Task: estimate the HSE06 result for Cm$_{3}$Os$_{2}$O$_{10}$ (P-1, no. 2).
Answer: calculated lowest direct bandgap 0.92 eV

Q: What does HSE06 give for P4N4Cl8 (P42/n)?
A: The calculated lowest direct bandgap is 5.48 eV and the calculated SOC-corrected band gap is 5.43 eV.

Task: estimate the HSE06 result for C$_{8}$H$_{8}$Cl$_{2}$O$_{4}$S (P-1, no. 2).
Answer: calculated lowest direct bandgap 4.36 eV and calculated SOC-corrected band gap 4.33 eV

Q: What does HSE06 give for VO(AsO$_{4}$) (P2$_{1}$/c, no. 14)?
A: The calculated lowest direct bandgap is 4.00 eV and the calculated SOC-corrected band gap is 3.99 eV.

Q: What does HSE06 give for Li$_{2}$PdP$_{4}$O$_{12}$ (P-1, no. 2)?
A: The calculated lowest direct bandgap is 4.12 eV and the calculated SOC-corrected band gap is 4.03 eV.

Task: estimate the HSE06 result for La$_{2}$ZnSnS$_{5}$ (Cmc2$_{1}$, no. 36).
Answer: calculated lowest direct bandgap 1.37 eV, calculated SOC-corrected band gap 1.09 eV and calculated smallest same-k valence-to-conduction gap with SOC 1.37 eV

Task: estimate the HSE06 result for Cs$_{4}$SrSn$_{3}$Se$_{9}$ (R3, no. 146).
Answer: calculated lowest direct bandgap 2.63 eV, calculated SOC-corrected band gap 2.58 eV and calculated smallest same-k valence-to-conduction gap with SOC 2.58 eV

Q: What does HSE06 give for KCo(SeO4)2 (C2/m)?
A: The calculated lowest direct bandgap is 2.97 eV.

Task: estimate the HSE06 result for vacancy-ordered double perovskite Rb$_{2}$PdCl$_{6}$.
Answer: calculated lowest direct bandgap 2.29 eV and calculated SOC-corrected band gap 2.25 eV

Task: estimate the HSE06 result for ZnPtIrO$_{6}$ (P-31c, no. 163).
Answer: calculated lowest direct bandgap 1.19 eV

Q: What does HSE06 give for double perovskite La$_{2}$NiIrO$_{6}$?
A: The calculated lowest direct bandgap is 1.42 eV.

Task: estimate the HSE06 result for Bi2AlCrO6 (R3).
Answer: calculated lowest direct bandgap 3.72 eV and calculated SOC-corrected band gap 3.29 eV

Q: What does HSE06 give for K2U2HfSe6 (C2/m)?
A: The calculated lowest direct bandgap is 0.70 eV.

Task: estimate the HSE06 result for Cs3Ca2Br7 (I4/mmm).
Answer: calculated lowest direct bandgap 5.82 eV and calculated SOC-corrected band gap 5.56 eV

Task: estimate the HSE06 result for CuBSeS (Cc, no. 9).
Answer: calculated lowest direct bandgap 2.37 eV and calculated SOC-corrected band gap 2.36 eV

Task: estimate the HSE06 result for MgV$_{2}$Se$_{4}$ (C2/m, no. 12).
Answer: calculated lowest direct bandgap 1.46 eV

Q: What does GW (G0W0@r²SCAN) give for Mg$_{2}$Ti$_{3}$O$_{8}$ (P6$_{3}$mc, no. 186)?
A: The calculated lowest direct bandgap is 5.06 eV, the Z(VBM) is 0.74 and the spectral weight of the quasiparticle peak at the CBM is 0.74.

Q: What does r²SCAN+rVV10 give for CsKLi2Te2 (P4mm)?
A: The calculated lowest direct bandgap is 2.75 eV and the calculated SOC-corrected band gap is 2.43 eV.

Task: estimate the r²SCAN result for Ba$_{2}$LaF$_{7}$ (Cm, no. 8).
Answer: calculated lowest direct bandgap 6.09 eV

Task: estimate the GW (G0W0@r²SCAN) result for BaZnP$_{2}$O$_{7}$ (P-1, no. 2).
Answer: calculated lowest direct bandgap 7.88 eV, Z(VBM) 0.80, spectral weight of the quasiparticle peak at the CBM 0.86, calculated SOC-corrected band gap 7.88 eV and calculated smallest same-k valence-to-conduction gap with SOC 7.88 eV

Task: estimate the HSE06 result for BiMnS$_{2}$Br (C2/m, no. 12).
Answer: calculated lowest direct bandgap 2.61 eV and calculated SOC-corrected band gap 1.93 eV

Task: estimate the HSE06 result for NpSeI (Pmmn).
Answer: calculated lowest direct bandgap 2.26 eV

Task: estimate the r²SCAN+U result for LiCo(SO$_{4}$)(OH) (P2$_{1}$/c, no. 14).
Answer: calculated lowest direct bandgap 3.59 eV

Q: What does HSE06 give for Tl$_{2}$CaMgCl$_{6}$ (C2/m, no. 12)?
A: The calculated lowest direct bandgap is 5.08 eV, the calculated SOC-corrected band gap is 4.73 eV and the calculated smallest same-k valence-to-conduction gap with SOC is 4.80 eV.